DFT results

At the PET-OMAD-S (machine-learned potential) level, triclinic ordered Cd$_{0.2}$Mg$_{0.2}$Zn$_{0.6}$O (space group P1, triclinic) (+2.4% uniaxial strain along [010], other dimensions held) shows an E$_{strain}$ of 4.129 meV per atom and a stress along the uniaxial loading direction (positive for tension) of 4.384 GPa. According to PET-OMat-S (machine-learned potential), monoclinic Rb$_{2}$Si$_{2}$Se$_{5}$ (space group C2/c, monoclinic) (-3.6% biaxial strain in the (001) plane, other dimensions held) has an E$_{strain}$ of 6.856 meV per atom and a ⟨σ$_{∥}$⟩ (tension positive) of -0.950 GPa.